Within r²SCAN+rVV10, Y₃Ag₄InS₈ [R3̄m, no. 166] is found to have a square root of the per-axis mean-square displacement (MSD) of Ag at 298 K of 0.181 Å, a square root of the per-axis mean-square displacement (MSD) of Y at 298 K of 0.113 Å, a square root of the per-axis mean-square displacement (MSD) of In at 298 K of 0.110 Å and a square root of the per-axis mean-square displacement (MSD) of S at 298 K of 0.113 Å.

Ba2In2O5 [C2/m] was studied in HSE, where its ion-clamped dielectric constant equals 3.83, its refr. index equals 1.96, its optical anisotropy Δn equals 0.091, its normal-incidence reflectivity from ε∞ equals 0.105 and its electronic polarisability equals 17.9 Å³ per formula unit.

Holes in AgZn2AlSe4 [I-42m] was studied in r²SCAN + spin-orbit coupling, where its maximum power factor per unit relaxation time (PF/τ) at 300 K equals 11 ×10¹⁰ W/(m K² s), its maximum power factor per unit relaxation time (PF/τ) at 600 K equals 30 ×10¹⁰ W/(m K² s) and its maximum power factor per unit relaxation time (PF/τ) at 900 K equals 43 ×10¹⁰ W/(m K² s).

Within r²SCAN+U and HSE06, BaCo(CO₃)F₂ [P6₃, no. 173] (remark: signs depend on the cell's orientation) is found to have a piezoelectric coefficient d14 of -0.5 pC/N, a piezoelectric coefficient d15 of -0.1 pC/N, a piezoelectric coefficient d31 of 0.1 pC/N and a piezoelectric coefficient d33 of -3.8 pC/N.